crystal	symmetry	case	functional	remark	result
Co4AuSn5	P4/mmm	on the lattice of Co4AuGa5	MS-PBEl	-	density of states within about 0.2 eV of the Fermi level 0.496 states/eV per atom; spin polarisation near the Fermi level -41.19 %; largest spin moment on one atom 0.663 μB
AuCuIn2Pb4	P3m1	-	r²SCAN	doubtful	density of states within about 0.2 eV of the Fermi level 0.396 states/eV per atom
FeCo4Ga3	R-3m	-	MS-B86bl	-	density of states within about 0.2 eV of the Fermi level 0.468 states/eV per atom; spin polarisation near the Fermi level 20.04 %; largest spin moment on one atom 2.828 μB
CuSbSe	Pmn2_1	-	GGA-PBEsol	-	density of states within about 0.2 eV of the Fermi level 0.334 states/eV per atom
Co2NiGa	P4/mmm	-	GAM	-	density of states within about 0.2 eV of the Fermi level 1.394 states/eV per atom; mean Fermi velocity 1.718 10⁵ m/s; spin polarisation near the Fermi level -74.49 %; largest spin moment on one atom 1.672 μB
TiIr2Al	Fm-3m	-	HSE	-	density of states within about 0.2 eV of the Fermi level 0.837 states/eV per atom; mean Fermi velocity 2.757 10⁵ m/s
ZrTi2PdSi4	Pm	-	GGA-PBEsol	-	density of states within about 0.2 eV of the Fermi level 0.429 states/eV per atom
ScMoN2	Pmm2	-	r²SCAN	-	density of states within about 0.2 eV of the Fermi level 0.662 states/eV per atom; mean Fermi velocity 2.206 10⁵ m/s